methylated amorphous SiO2 (a model of SiOCH), with 2.8 Si-CH3 and 1.4 OH per nm², carrying the product of O-H* + Ru(dmpd)2 → O-Ru(dmpd)* + Hdmpd, H2 adsorbed, 1.45 nm² supercell, gas pressure 10 Pa | transition-state theory on optB88-vdW//r²SCAN+rVV10 (remark: not checked against measurements; one patch of a glass that a learned potential made; the precursor's own reaction is doubtful; the slab may have a lower form) | log10 of the equilibrium fractional coverage by the intact molecule, ignoring reactions (250 °C): -6.3
amorphous HfO₂ surface with an OH density of 6.7 nm⁻², tetrakis(dimethylamido)hafnium adsorbed on a full inhibitor layer of butanoic acid (bound by nPrCOOH + OH* → C4H7O2* + H2O; 5.0 per nm²), 1.19 nm² supercell, gas pressure 10 Pa | transition-state theory on r²SCAN+rVV10 (remark: not checked against measurements; one patch of a glass that a learned potential made; with estimated vibrations) | log10 of the equilibrium fractional coverage by the intact molecule, ignoring reactions (250 °C): -9.4
clean Cu(111), tricarbonyl(1,3-cyclohexadiene)ruthenium adsorbed on a full inhibitor layer of aniline (bound by aniline → C6H6N* + ½ H2; 5.4 per nm²), 1.48 nm² supercell, gas pressure 10 Pa | transition-state theory on optB88-vdW//r²SCAN+rVV10 (remark: not checked against measurements; with estimated vibrations) | log10 of the equilibrium fractional coverage by the intact molecule, ignoring reactions (250 °C): -9.4
amorphous Al2O3 with 7.2 F per nm², tetrakis(tert-butoxo)hafnium adsorbed, 2.22 nm² cell, gas at 10 Pa | transition-state theory on r²SCAN+rVV10 (remark: not checked against measurements; includes a rearrangement of the surface; one patch of a glass that a learned potential made; the slab has a lower form) | log10 of the equilibrium fractional coverage by the intact molecule, ignoring reactions (250 °C): 0.0